{"formula": "Zr₂ScB₄C", "sg": "No. 194", "xc": "DFT-r2SCAN", "plasma energy in r2SCAN [eV]": 4.09, "resistivity at 300 K of a square wire 8 nm wide in r2SCAN [μΩ cm]": 25.1, "phonon-limited resistivity at 77 K by Ziman's formula in r2SCAN [μΩ cm]": 0.47, "Drude lifetime of the electrons at 300 K in r2SCAN [fs]": 23.3, "rise of the phonon-limited resistivity with temperature at 300 K [% per K]": 0.535, "ratio of the highest to the lowest resistivity by direction in r2SCAN": 1.13}
{"formula": "Zn₃SiAs₂Se₂", "sg": "No. 115", "xc": "r2SCAN+rVV10", "magnetic moment [μB per atom]": 0.00}
{"formula": "Cs2HgSbCl6", "sg": "Fm-3m", "xc": "r2SCAN+rVV10", "bulk modulus [GPa]": 26}
{"formula": "AgInSe2", "sg": "R-3m", "xc": "r2SCAN+rVV10", "magnetic moment [μB per atom]": 0.00}
{"formula": "GaPt₃Ti₃GeSi", "sg": "No. 8", "xc": "anisotropic Eliashberg theory in r2SCAN", "superconducting temperature by anisotropic Eliashberg theory in r2SCAN [K]": 0.0}
{"formula": "WURb₂Sb₂O₁₂", "sg": "No. 26", "xc": "DFT-r2SCAN", "density [g/cm³]": 5.81, "energy above competing phases [meV/atom]": 6, "cohesive energy [eV/atom]": 5.27}
{"formula": "CuK₃O₂F₂", "sg": "No. 63", "xc": "r2SCAN+rVV10", "formation energy [eV per atom]": -2.04}
{"formula": "beryllium telluride (BeTe)", "sg": "No. 186", "case": "(11-20) slab", "xc": "r2SCAN+rVV10", "ionization energy [eV]": 5.62}
{"formula": "Gd₃AsO₃", "sg": "No. 12", "case": "temperature: 300", "xc": "Boltzmann equation in r2SCAN", "remark": "without scattering by spins", "mean lattice thermal conductivity in r2SCAN at 300 K [W/(m K)]": 2.7, "lattice thermal conductivity in its worst direction at 300 K by the Boltzmann equation in r2SCAN [W/(m K)]": 1.89, "ratio of the best direction's lattice thermal conductivity to the worst's at 300 K by the Boltzmann equation in r2SCAN": 2.15}
{"formula": "titanium dioxide (TiO₂)", "sg": "No. 60", "lab value": "TiO2 (rutile, P42/mnm): electronic permittivity 7.37 (weighted mean over directions)", "xc": "r2SCAN with independent particles and HSE06's gap", "Abbe number": 17.0, "spread of the onset of absorption between polarisations [eV]": 0.08, "electronic permittivity by independent particles": 5.92, "limiting solar efficiency of a film 500 nm thick [%]": 0.1, "absorption coefficient at 589 nm [per μm]": 0.00}
{"formula": "Ga₂GeSe", "sg": "No. 164", "xc": "DFT-HSE06", "formation energy [eV per atom]": -0.22}
{"formula": "VAuS₂", "sg": "No. 194", "xc": "DFT-r2SCAN", "formation energy [eV per atom]": -0.83}
{"formula": "SnSiAs₂", "sg": "No. 156", "xc": "r2SCAN+rVV10", "bulk modulus [GPa]": 30}
{"formula": "HfPt₂S₆", "sg": "No. 156", "xc": "r2SCAN+rVV10", "bulk modulus [GPa]": 46}
{"formula": "MgHf4TiCo5Sb5Te", "sg": "P3m1", "xc": "DFT-r2SCAN", "shear modulus [GPa]": 69, "Young's modulus [GPa]": 174}
{"formula": "Au₂ZnO₂", "sg": "No. 92", "xc": "DFT-r2SCAN", "magnetic moment [μB per atom]": 0.00}